Computed values

Calculations on Cl on C's site next to vanadium (V, which isn't a vacancy) on Si's site in 4H-SiC (space group P63mc) (4H polytype, charge -1, spin 3/2, on the hexagonal site of C and the hexagonal site of Si, about Cs symmetry, nucleus: C with 4 Si at 1.87 to 1.91 Å, 4.53 Å from the atom with the most spin, mean of 3 alike) with DFT-HSE06 yield a smallest-magnitude principal value of the ¹³C hyperfine tensor of 5.53 MHz, a principal ¹³C hyperfine coupling constant of intermediate magnitude of 5.56 MHz, a ¹³C hyperfine principal value Azz (largest in magnitude) of 7.31 MHz and a part of the ¹³C hyperfine constant a_iso due to core-electron spin polarization of -0.34 MHz.
With DFT-HSE06, we obtain for a carbon self-interstitial adjacent to a boron substitutional (C_i–B_C) in diamond (C) (charge 0, spin 1/2, about Cs symmetry, nucleus: C with 4 C at 1.49 to 1.56 Å, 2.13 Å from the atom with the most spin, mean of 2 alike) a smallest-magnitude principal value of the ¹³C hyperfine tensor of 42.8 MHz, a principal ¹³C hyperfine coupling constant of intermediate magnitude of 43.6 MHz, a ¹³C hyperfine principal value Azz (largest in magnitude) of 56.0 MHz and a part of the ¹³C hyperfine constant a_iso due to core-electron spin polarization of -2.84 MHz.